[r2SCAN meta-GGA] 4H-SiC (P63mc) with In on 2.78% of the Si sites (1.3×10²¹ cm⁻³), periodic array of neutral dopants, site beside 4 C (hexagonal), at the undoped r2SCAN lattice, site symmetry 3m (remark: not checked against measurements; another form is close in energy, and other methods may prefer it): mean NN distance d_NN of In = 2.121 Å, shortest In nearest-neighbor distance = 2.105 Å, d_max(In–NN) = 2.127 Å, off-centre displacement of indium = 0.02 Å, net magnetisation per impurity atom = 0.74 μB, average nearest-neighbor distance of the replaced atom in the undoped crystal = 1.888 Å
[r2SCAN meta-GGA] crystalline germanium (Fd-3m) doped to 1.4×10²¹ cm⁻³ with substitutional indium (3.12 atomic percent), periodic dopant array, charge state q = 0, cell fixed to the undoped r2SCAN lattice, local symmetry -43m (remark: not checked against measurements): mean NN distance d_NN of In = 2.562 Å, off-centre displacement of indium = 0.00 Å, average nearest-neighbor distance of the replaced atom in the undoped crystal = 2.458 Å
[r2SCAN meta-GGA] 4H-SiC (space group P6₃mc) in which In replaces 6.25% of the C atoms (3.0×10²¹ cm⁻³), periodic array of neutral dopants, site beside 4 Si (hexagonal), at the undoped r2SCAN lattice, site symmetry 3m (remark: not checked against measurements; another form is close in energy, and other methods may prefer it): mean NN distance d_NN of In = 2.346 Å, shortest In nearest-neighbor distance = 2.285 Å, d_max(In–NN) = 2.366 Å, off-centre displacement of indium = 0.01 Å, average nearest-neighbor distance of the replaced atom in the undoped crystal = 1.886 Å, average linear lattice strain if the cell were allowed to relax = 2.175 %
[r2SCAN meta-GGA] SiGe (F-43m) with In replacing 0.926% of the Ge atoms (2.2×10²⁰ cm⁻³), atomically ordered alloy, regular array of charge-neutral dopants, local symmetry -43m, undoped lattice constants from r2SCAN (remark: not checked against measurements): mean NN distance d_NN of In = 2.519 Å, off-centre displacement of indium = 0.00 Å, average nearest-neighbor distance of the replaced atom in the undoped crystal = 2.402 Å
[r2SCAN meta-GGA] In-doped Ge (Fd-3m, 6.8×10²⁰ cm⁻³, 1.56 at.% substitutional In), periodic dopant array, charge state q = 0, cell fixed to the undoped r2SCAN lattice, local symmetry -43m (remark: not checked against measurements): mean NN distance d_NN of In = 2.558 Å, off-centre displacement of indium = 0.00 Å, average nearest-neighbor distance of the replaced atom in the undoped crystal = 2.458 Å